Calculated properties

We ran r2SCAN-D4//ωB97X-D3(BJ) on Cl⁻ production by DEA to gas-phase PH2Cl with PH2 as the neutral fragment (remark: not checked against measurements) and found that its thermochemical threshold energy at 0 K is -0.32 eV.
We ran rev-vdW-DF2//r2SCAN+rVV10 on Sn(NMe2)4 adsorbed on α-quartz SiO2(0001) with 9.7 geminal silanols per nm² (molecular adsorption, coverage 0.70 nm⁻²) (remark: the same calculation in r2SCAN+rVV10 missed its lab check; at best metastable, as a reacted form is lower in r2SCAN+rVV10) and found that its adsorption energy (negative if bound) is -0.88 eV.
We ran r2SCAN-D4//PBE0-D3(BJ) on the gas-phase reaction Al(N(CH3)2)2Cl → AlH(N(CH3)2)Cl + CH3NCH2 (remark: not checked against measurements) and found that its reaction enthalpy at 298 K is 169.9 kJ/mol.
We ran RPBE on Cl at the Rh(111)/β-Si3N4(0001) coincidence interface (Γ = 1/1.56 atoms/nm², 25:3 interface supercell, twisted by 30°, Si3N4 lattice strained 2% and 2%) (remark: the same calculation in r2SCAN missed its lab check; an idealized interface, with no sites tried inside the Si3N4; includes a transfer of charge that parted faces wouldn't have) and found that its Rice-Wang change in the work of separation per solute atom (negative if embrittling) (solute on the Si3N4 fracture surface) is -2.67 eV.
We ran RPBE//rev-vdW-DF2 on the reaction CH3CHCHC* → CH2CHCHC* + H* on Si-terminated Mo3Si(110) (remark: not checked against measurements) and found that its reaction energy (each species adsorbed separately) is 0.66 eV.
When an O atom (bonded to 3 Hf at 2.04 to 2.11 Å; 2.5 Å from the defect's centre; 4.0 Å into the monoclinic HfO2(010) from the electrode's outer plane) at F on O's site (1.6 Å into the monoclinic HfO2(010) from the electrode's outer plane) in a stack of O-enriched TiN(001)/monoclinic HfO2(010)/TiN(001) heterostructure (O excess of 7.5 nm⁻²) is calculated with LAK ΔSCF on r2SCAN geometries (remark: atoms' shifts narrowly missed their lab check; one small model of the interface), the core-level O 1s binding-energy shift (relative to the same atom without the defect) is 0.24 eV.
When the gas-phase dissociative ionization e⁻ + SnHMe3 → SnMe3⁺ + H + 2 e⁻ is calculated with CCSD(T)//ωB97X-D3(BJ) (remark: not checked against measurements), the thermochemical threshold energy at 0 K is 9.63 eV.
When one Zr atom on free-standing monolayer 1H-WS2 with one S vacancy in the upper face is calculated with HSE06+rVV10 on r2SCAN+rVV10 geometries (remark: the same calculation in r2SCAN+rVV10 missed its lab check), the binding energy (at its deepest site, against the free atom, positive if bound) is 6.73 eV, the energy relative to the free atom (at the transition state for passing through) is 0.19 eV, the energy relative to an adatom on the pristine sheet (at its deepest site) is -4.39 eV and the energy relative to an adatom on the pristine sheet (at the transition state for passing through) is 2.54 eV.
We ran r2SCAN on an O atom (bonded to 4 Zn; 3.11 Å from the defect) at an O vacancy (charge 0; the missing O was bonded to 1 Ga and 3 Zn; nearest metals Zn at 1.5 Å, Ga at 1.6 Å, Zn at 2.2 Å, Zn at 2.6 Å and Zn at 2.8 Å) in amorphous 1:1:4 indium-gallium-zinc oxide (remark: not checked against measurements; a learned potential made the glass; includes a lasting rearrangement of the glass; with the core hole its sign may differ) and found that its initial-state O 1s binding-energy shift (relative to its element's mean in the defect-free film) is -0.32 eV and its initial-state O 1s binding-energy shift (relative to the same atom without the defect) is -0.16 eV.
When HCHO_ad → HCO_ad + H_ad on TiSi2(021) (C49 phase, Si termination, axes b > c > a) is calculated with rev-vdW-DF2 (remark: this method missed its lab check; the surface itself rearranges), the activation barrier from the adsorbed reactant is 1.08 eV.
When cyclo[CH2CH2CH2CH2CH2CH2]* → cyclo[CH2CH2CH2CH2CH2CH]* + H* on Rh(211) is calculated with rev-vdW-DF2 (remark: not checked against measurements), the reaction energy (each species adsorbed separately) is -0.18 eV.
When tetrakis(dimethylamido)hafnium adsorbed on a full inhibitor layer of butylamine (bound by BuNH2 → C4H11N*; 1.7 per nm²) on a-Si3N4 surface bearing 4.3 NH2 groups and 4.3 NH groups per nm² (surface cell area 1.16 nm², p = 10 Pa) is calculated with transition-state theory on HSE06-D3(BJ)//r2SCAN+rVV10 (remark: not checked against measurements; one patch of a glass that a learned potential made; the reference layer relaxed to a lower form; the slab has a lower form; with estimated vibrations), the log10 of the equilibrium fractional coverage by the intact molecule, ignoring reactions (250 °C) is -8.7.
We ran rev-vdW-DF2 on the reaction Me-amd* + O* → CH3NC(CH3)NCH2* + OH* on Ru(0001) (Me-amd: N,N'-dimethylacetamidinate) (remark: this method missed its lab check) and found that its activation barrier from the separately adsorbed reactants is 1.34 eV.
When V-doped 2H-MoSe2 (P63/mmc, 12.5% of Mo sites substituted, 2.0×10²¹ cm⁻³) (charge-neutral periodic doped supercell of the layered bulk, at the pristine r2SCAN+rVV10 lattice parameters) is calculated with r2SCAN on r2SCAN+rVV10 geometries (remark: the same calculation in HSE06 missed its lab check), the change from spin-orbit coupling in the optical effective mass (undoped host with as many holes in rigid bands) is 5 %.
We ran rev-vdW-DF2 on I atom transfer from adsorbed SiI3N(CH3)2 to the Si-terminated (112) surface of tetragonal WSi2, leaving SiI2N(CH3)2* and found that its Si-I distance in the transition state (breaking bond) is 2.83 Å, its magnitude of the transition state's imaginary frequency (rigid slab) is 50 cm-1, its net Bader charge on the adsorbate in the transition state is -0.57 e and its zero-point correction to the forward barrier is -0.03 eV.
When Cd_i in c-silicon (charge +1, spin 1/2, about Td symmetry, nucleus: Si with 4 Si at 2.34 to 2.47 Å and 1 Cd at 2.54 Å, 2.54 Å from the atom with the most spin, mean of 4 alike) is calculated with HSE06 (remark: this charge is never the stable one; probably depends on the cell's size), the net spin on the atom (in its Voronoi cell) is 0.024 electrons, the net s spin on the atom (in its PAW sphere) is 0.006 electrons, the net p spin on the atom (in its PAW sphere) is -0.002 electrons and the net d spin on the atom (in its PAW sphere) is 0.006 electrons.
We ran r2SCAN-D4//ωB97X-D3(BJ) on the gas-phase dissociation TiCl2Br2 → TiClBr2 + Cl (remark: not checked against measurements) and found that its bond dissociation energy at 0 K is 4.16 eV.
We ran r2SCAN on N on O's site with added F near the interface of amorphous Al2O3 on amorphous InGaZnO4 (2.5 Å into the amorphous InGaZnO4 from interface 1) (remark: one site in one model; includes a wider rearrangement of the stack; an unsure charge correction; not checked against measurements) and found that its binding energy (positive if bound) relative to interstitial F 6.3 Å into the amorphous InGaZnO4 (Fermi level at the CBM of amorphous InGaZnO4) is 0.44 eV.
When the reaction SiClI* → SiCl* + I* on Ru/Si-terminated CsCl-type RuSi(110) is calculated with harmonic transition-state theory on RPBE//rev-vdW-DF2, the log10 of the forward rate constant in s⁻¹ (200 °C) is 11.3, the log10 of the forward rate constant in s⁻¹ (300 °C) is 11.5, the log10 of the forward rate constant in s⁻¹ (400 °C) is 11.6 and the log10 of the backward rate constant in s⁻¹ (300 °C, per site at unit coverages) is 8.8.
We ran HSE06 on r2SCAN+rVV10 geometries on magnesium- and tantalum-doped TiO2 anatase (1 Mg and 2 Ta in place of titanium in 8 formula units) (most stable configuration found, cell and ions fully relaxed, Cm symmetry) (remark: not checked against measurements) and found that its calculated band gap is 3.69 eV.
When a neutral Zn atom interacting with a neutral Te atom in vacuum (lowest electronic state found, classical scattering, repulsive part of the potential, vs. center-of-mass energy) is calculated with scalar-relativistic r2SCAN (remark: not checked against measurements), the momentum-transfer cross section (at 100 eV) is 4.40 Å², the momentum-transfer cross section (at 300 eV) is 2.85 Å², the momentum-transfer cross section (at 1000 eV) is 1.60 Å² and the momentum-transfer cross section (at 3000 eV) is 0.841 Å².
When the self-trapped-hole peroxide state (q = +2) in low-density amorphous InGaZnO4 (ρ = 5.53 g/cm³) (on atoms within a few Å of an O site at the top of the valence band, originally bonded to Ga at 1.95 Å, Zn at 1.97 Å, Zn at 2.04 Å, Zn at 2.08 Å, Fermi level at the conduction band minimum, against the perfect film) is calculated with r2SCAN (remark: a learned potential made the glass; not checked against measurements, and a related check on crystals missed; one site in one model; the holes would rather be in the valence band), the formation energy (charge +2) is 2.73 eV.
When gaseous Fe(CO)2(NO)⁻ (anion of: dicarbonyl(nitrosyl)iron) is calculated with ωB97M-V//ωB97X-D3(BJ) (remark: a ground state's spin is unsure; spin-contaminated), the ground-state spin multiplicity is 1.
We ran LDA on r2SCAN+rVV10 geometries on a free-standing (001) film of 6 cation layers cut from polar orthorhombic (Pca21) HfO2 (polar axis c, 1×2 cell, with 2 × (OH⁻ added on the positive face and H⁺ added on the negative face), doped with 1 N for O and 1 F for O per 52 Å² cell, dopants in the middle layers) (remark: not checked against measurements) and found that its solution energy (taking up HF and NH3 and giving off H2O) is 1.762 eV per N.